PBEsol on r2SCAN+rVV10 geometries gives rutile-structured TiO$_{2}$ with 2 magnesium substituted for titanium and 2 missing oxygen atoms per 8 formula units (lowest-energy arrangement identified, zero stress, space group P1, ideal rutile cell setting with a ≤ b) (remark: not checked against measurements; the rutile cell is probably only metastable) a mean Born dynamical charge of titanium in the a direction of 4.98 e, a bb component of the Born effective charge tensor averaged over Ti sites of 5.18 e, an average Born effective charge of Ti along the c axis of 5.17 e, a mean Born dynamical charge of magnesium in the a direction of 2.03 e, a bb component of the Born effective charge tensor averaged over Mg sites of 2.08 e and an average Born effective charge of Mg along the c axis of 2.59 e.

PBEsol on r2SCAN+rVV10 geometries predicts that Te-doped rutile TiO$_{2}$ (1 Te replacing Ti in 16 formula units) (stress-free, space group Fmm2, the ideal rutile cell's axes a ≤ b) (remark: not checked against measurements; its symmetry isn't settled) has a mean Born dynamical charge of titanium in the a direction of 6.29 e, a bb component of the Born effective charge tensor averaged over Ti sites of 6.29 e, an average Born effective charge of Ti along the c axis of 7.61 e, a mean Born dynamical charge of tellurium in the a direction of 6.22 e, a bb component of the Born effective charge tensor averaged over Te sites of 6.22 e and an average Born effective charge of Te along the c axis of 7.77 e.

PBEsol on r2SCAN+rVV10 geometries gives a (100) superlattice of rutile TiO2 and HfO2 (3 and 1 cation planes in turn, stress-free, space group P2, the ideal rutile cell's axes) (remark: not checked against measurements) a mean Born dynamical charge of titanium in the a direction of 5.73 e, a bb component of the Born effective charge tensor averaged over Ti sites of 6.07 e, an average Born effective charge of Ti along the c axis of 7.08 e, a mean Born dynamical charge of hafnium in the a direction of 6.79 e, a bb component of the Born effective charge tensor averaged over Hf sites of 5.95 e and an average Born effective charge of Hf along the c axis of 6.14 e.

PBEsol on r2SCAN+rVV10 geometries predicts that rutile TiO2 ((101) film at -3% biaxial strain, space group P21/c, the ideal rutile cell's axes) (remark: not checked against measurements) has a mean Born dynamical charge of titanium in the a direction of 6.58 e, a bb component of the Born effective charge tensor averaged over Ti sites of 6.41 e, an average Born effective charge of Ti along the c axis of 7.52 e, a mean Born dynamical charge of oxygen in the a direction of -3.29 e, a bb component of the Born effective charge tensor averaged over O sites of -3.20 e and an average Born effective charge of O along the c axis of -3.76 e.

PBEsol on r2SCAN+rVV10 geometries predicts that rutile TiO2 with 2 Bi for Ti and 1 O vacancy in 8 formula units (lowest arrangement found, stress-free, space group Cm, the ideal rutile cell's axes a ≤ b) (remark: not checked against measurements) has a mean Born dynamical charge of titanium in the a direction of 5.06 e, a bb component of the Born effective charge tensor averaged over Ti sites of 5.06 e, an average Born effective charge of Ti along the c axis of 6.37 e, a mean Born dynamical charge of bismuth in the a direction of 4.83 e, a bb component of the Born effective charge tensor averaged over Bi sites of 4.83 e and an average Born effective charge of Bi along the c axis of 5.05 e.

PBEsol on r2SCAN+rVV10 geometries predicts that Si-doped rutile TiO$_{2}$ (1 Si replacing Ti in 8 formula units) (film orientation: (110), biaxial strain: +2%, SG: C2, axes: ideal rutile cell, a ≤ b) (remark: not checked against measurements; for one orientation of the dopants) has a mean Born dynamical charge of titanium in the a direction of 5.86 e, a bb component of the Born effective charge tensor averaged over Ti sites of 5.86 e, an average Born effective charge of Ti along the c axis of 7.23 e, a mean Born dynamical charge of silicon in the a direction of 4.54 e, a bb component of the Born effective charge tensor averaged over Si sites of 4.54 e and an average Born effective charge of Si along the c axis of 5.37 e.

PBEsol on r2SCAN+rVV10 geometries gives rutile TiO2 with 1 Zr for Ti in 8 formula units ((101) film clamped to the lattice of MoO2, space group P1, the ideal rutile cell's axes) (remark: not checked against measurements; for one orientation of the dopants) a mean Born dynamical charge of titanium in the a direction of 5.31 e, a bb component of the Born effective charge tensor averaged over Ti sites of 5.60 e, an average Born effective charge of Ti along the c axis of 7.29 e, a mean Born dynamical charge of zirconium in the a direction of 5.53 e, a bb component of the Born effective charge tensor averaged over Zr sites of 5.98 e and an average Born effective charge of Zr along the c axis of 7.22 e.

PBEsol on r2SCAN+rVV10 geometries predicts that rutile TiO2 with 1 Zr for Ti in 8 formula units ((110) film at -2% biaxial strain, space group Imm2, the ideal rutile cell's axes a ≤ b) (remark: not checked against measurements; for one orientation of the dopants) has a mean Born dynamical charge of titanium in the a direction of 6.08 e, a bb component of the Born effective charge tensor averaged over Ti sites of 6.08 e, an average Born effective charge of Ti along the c axis of 7.40 e, a mean Born dynamical charge of zirconium in the a direction of 5.90 e, a bb component of the Born effective charge tensor averaged over Zr sites of 5.90 e and an average Born effective charge of Zr along the c axis of 7.07 e.

PBEsol on r2SCAN+rVV10 geometries gives rutile TiO2 with 1 Er for Ti and 1 Ta for Ti in 8 formula units (lowest arrangement found, stress-free, space group Cm, the ideal rutile cell's axes a ≤ b) (remark: not checked against measurements) a mean Born dynamical charge of titanium in the a direction of 5.76 e, a bb component of the Born effective charge tensor averaged over Ti sites of 5.76 e, an average Born effective charge of Ti along the c axis of 6.89 e, a mean Born dynamical charge of erbium in the a direction of 4.32 e, a bb component of the Born effective charge tensor averaged over Er sites of 4.32 e and an average Born effective charge of Er along the c axis of 5.27 e.

PBEsol on r2SCAN+rVV10 geometries predicts that rutile TiO$_{2}$–GeO$_{2}$ with (001) superlattice ordering (layers alternately 7 and 1 cation planes thick, unstressed C2/m cell, parent rutile coordinate system with a ≤ b) (remark: not checked against measurements) has a mean Born dynamical charge of titanium in the a direction of 6.11 e, a bb component of the Born effective charge tensor averaged over Ti sites of 6.11 e, an average Born effective charge of Ti along the c axis of 7.33 e, a mean Born dynamical charge of germanium in the a direction of 4.79 e, a bb component of the Born effective charge tensor averaged over Ge sites of 4.79 e and an average Born effective charge of Ge along the c axis of 5.67 e.

PBEsol on r2SCAN+rVV10 geometries gives anatase TiO2 with 1 Sc for Ti and 1 interstitial H in 8 formula units (lowest arrangement found, stress-free, space group Cm, the ideal anatase cell's axes a ≤ b) (remark: not checked against measurements) a mean Born dynamical charge of titanium in the a direction of 6.42 e, a bb component of the Born effective charge tensor averaged over Ti sites of 6.06 e, an average Born effective charge of Ti along the c axis of 5.53 e, a mean Born dynamical charge of scandium in the a direction of 4.62 e, a bb component of the Born effective charge tensor averaged over Sc sites of 3.95 e and an average Born effective charge of Sc along the c axis of 4.13 e.

PBEsol on r2SCAN+rVV10 geometries gives rutile TiO2 with 2 Y for Ti and 2 interstitial Li in 8 formula units (lowest arrangement found, stress-free, space group Ima2, the ideal rutile cell's axes a ≤ b) (remark: not checked against measurements) a mean Born dynamical charge of titanium in the a direction of 5.21 e, a bb component of the Born effective charge tensor averaged over Ti sites of 5.21 e, an average Born effective charge of Ti along the c axis of 5.74 e, a mean Born dynamical charge of yttrium in the a direction of 4.10 e, a bb component of the Born effective charge tensor averaged over Y sites of 4.10 e and an average Born effective charge of Y along the c axis of 4.85 e.

PBEsol on r2SCAN+rVV10 geometries gives Sr-site-substituted SrTiO$_{3}$ in the perovskite structure (4 Ba per 8 f.u.) (one quasi-random cell, (001) film clamped to the lattice of SrVO3, space group P42mc, pseudocubic axes a ≤ b) (remark: not checked against measurements; for one orientation of the dopants) a mean Born dynamical charge of titanium in the a direction of 6.90 e, a bb component of the Born effective charge tensor averaged over Ti sites of 6.90 e, an average Born effective charge of Ti along the c axis of 4.74 e, a mean Born dynamical charge of oxygen in the a direction of -3.18 e, a bb component of the Born effective charge tensor averaged over O sites of -3.18 e and an average Born effective charge of O along the c axis of -2.52 e.

PBEsol on r2SCAN+rVV10 geometries gives perovskite BaTiO3 with 3 Sn for Ti in 8 formula units (one quasi-random cell, stress-free, space group Cm, pseudocubic axes a ≤ b ≤ c) (remark: not checked against measurements) a mean Born dynamical charge of titanium in the a direction of 5.85 e, a bb component of the Born effective charge tensor averaged over Ti sites of 5.78 e, an average Born effective charge of Ti along the c axis of 5.78 e, a mean Born dynamical charge of oxygen in the a direction of -2.79 e, a bb component of the Born effective charge tensor averaged over O sites of -2.73 e and an average Born effective charge of O along the c axis of -2.73 e.

PBEsol on r2SCAN+rVV10 geometries gives rutile TiO$_{2}$–SiO$_{2}$ with (110) superlattice ordering (2 and 1 cation planes in turn, stress-free, space group Cmcm, the ideal rutile cell's axes a ≤ b) (remark: not checked against measurements; functionals give different space groups; one mode may be slightly unstable) a mean Born dynamical charge of titanium in the a direction of 5.50 e, a bb component of the Born effective charge tensor averaged over Ti sites of 5.50 e, an average Born effective charge of Ti along the c axis of 7.66 e, a mean Born dynamical charge of silicon in the a direction of 4.72 e, a bb component of the Born effective charge tensor averaged over Si sites of 4.72 e and an average Born effective charge of Si along the c axis of 4.25 e.

PBEsol on r2SCAN+rVV10 geometries predicts that anatase-structured TiO$_{2}$–ZrO$_{2}$ ordered as a (001) superlattice (3 and 1 cation planes in turn, stress-free, space group C2, the ideal anatase cell's axes a ≤ b) (remark: not checked against measurements; its symmetry isn't settled) has a mean Born dynamical charge of titanium in the a direction of 6.40 e, a bb component of the Born effective charge tensor averaged over Ti sites of 6.40 e, an average Born effective charge of Ti along the c axis of 5.34 e, a mean Born dynamical charge of zirconium in the a direction of 5.32 e, a bb component of the Born effective charge tensor averaged over Zr sites of 5.32 e and an average Born effective charge of Zr along the c axis of 5.86 e.

PBEsol on r2SCAN+rVV10 geometries predicts that the rutile polymorph of TiO$_{2}$ ((111) film strained to 50% of the lattice mismatch with RuO$_{2}$, space group C2/m, ideal rutile axes with a ≤ b) (remark: not checked against measurements; its symmetry isn't settled) has a mean Born dynamical charge of titanium in the a direction of 6.28 e, a bb component of the Born effective charge tensor averaged over Ti sites of 6.28 e, an average Born effective charge of Ti along the c axis of 7.56 e, a mean Born dynamical charge of oxygen in the a direction of -3.14 e, a bb component of the Born effective charge tensor averaged over O sites of -3.14 e and an average Born effective charge of O along the c axis of -3.78 e.

PBEsol on r2SCAN+rVV10 geometries predicts that the rutile polymorph of TiO$_{2}$ ((101) film strained 50% of the way to the lattice of MoO2, space group P1, the ideal rutile cell's axes) (remark: not checked against measurements; its symmetry isn't settled) has a mean Born dynamical charge of titanium in the a direction of 5.76 e, a bb component of the Born effective charge tensor averaged over Ti sites of 5.97 e, an average Born effective charge of Ti along the c axis of 7.58 e, a mean Born dynamical charge of oxygen in the a direction of -2.88 e, a bb component of the Born effective charge tensor averaged over O sites of -2.99 e and an average Born effective charge of O along the c axis of -3.79 e.

PBEsol on r2SCAN+rVV10 geometries gives TiO$_{2}$ (anatase, 8 f.u.) with In on 2 of the Ti sites and 2 H in interstitial positions (most stable of the configurations tested, unstressed, P1 space group, axes in the ideal anatase setting with a ≤ b) (remark: not checked against measurements) a mean Born dynamical charge of titanium in the a direction of 5.82 e, a bb component of the Born effective charge tensor averaged over Ti sites of 6.13 e, an average Born effective charge of Ti along the c axis of 4.96 e, a mean Born dynamical charge of indium in the a direction of 3.75 e, a bb component of the Born effective charge tensor averaged over In sites of 3.49 e and an average Born effective charge of In along the c axis of 3.93 e.

PBEsol on r2SCAN+rVV10 geometries gives rutile TiO2 with 4 Ga for Ti and 2 O vacancies in 8 formula units (lowest arrangement found, stress-free, space group P1, the ideal rutile cell's axes a ≤ b) (remark: not checked against measurements; the rutile cell is probably only metastable) a mean Born dynamical charge of titanium in the a direction of 5.30 e, a bb component of the Born effective charge tensor averaged over Ti sites of 5.40 e, an average Born effective charge of Ti along the c axis of 6.07 e, a mean Born dynamical charge of gallium in the a direction of 3.12 e, a bb component of the Born effective charge tensor averaged over Ga sites of 3.23 e and an average Born effective charge of Ga along the c axis of 3.57 e.

PBEsol on r2SCAN+rVV10 geometries predicts that anatase-phase TiO$_{2}$ with 1 Ti replaced by Er and 1 O replaced by F in a cell of 8 formula units (lowest arrangement found, stress-free, space group Cmm2, the ideal anatase cell's axes a ≤ b) (remark: not checked against measurements) has a mean Born dynamical charge of titanium in the a direction of 6.10 e, a bb component of the Born effective charge tensor averaged over Ti sites of 6.47 e, an average Born effective charge of Ti along the c axis of 5.54 e, a mean Born dynamical charge of erbium in the a direction of 3.55 e, a bb component of the Born effective charge tensor averaged over Er sites of 4.27 e and an average Born effective charge of Er along the c axis of 4.27 e.

PBEsol on r2SCAN+rVV10 geometries predicts that perovskite SrTiO3 with 3 Ba for Sr in 4 formula units (lowest arrangement found, (110) film at -2% biaxial strain, space group Pmm2, pseudocubic axes a ≤ b) (remark: not checked against measurements; for one orientation of the dopants) has a mean Born dynamical charge of titanium in the a direction of 6.41 e, a bb component of the Born effective charge tensor averaged over Ti sites of 6.41 e, an average Born effective charge of Ti along the c axis of 7.12 e, a mean Born dynamical charge of oxygen in the a direction of -3.06 e, a bb component of the Born effective charge tensor averaged over O sites of -3.06 e and an average Born effective charge of O along the c axis of -3.28 e.

PBEsol on r2SCAN+rVV10 geometries gives the rutile polymorph of TiO$_{2}$ ((101) film strained 25% of the way to the lattice of SnO2, space group P1, the ideal rutile cell's axes) (remark: not checked against measurements; its symmetry isn't settled) a mean Born dynamical charge of titanium in the a direction of 6.09 e, a bb component of the Born effective charge tensor averaged over Ti sites of 6.10 e, an average Born effective charge of Ti along the c axis of 7.64 e, a mean Born dynamical charge of oxygen in the a direction of -3.05 e, a bb component of the Born effective charge tensor averaged over O sites of -3.05 e and an average Born effective charge of O along the c axis of -3.82 e.

PBEsol on r2SCAN+rVV10 geometries predicts that perovskite CaTiO3 with 2 La for Ca and 2 Sc for Ti in 8 formula units (one quasi-random cell, stress-free, space group P1, pseudocubic axes a ≤ b ≤ c) (remark: not checked against measurements) has a mean Born dynamical charge of titanium in the a direction of 6.50 e, a bb component of the Born effective charge tensor averaged over Ti sites of 6.23 e, an average Born effective charge of Ti along the c axis of 6.04 e, a mean Born dynamical charge of scandium in the a direction of 4.30 e, a bb component of the Born effective charge tensor averaged over Sc sites of 4.60 e and an average Born effective charge of Sc along the c axis of 4.88 e.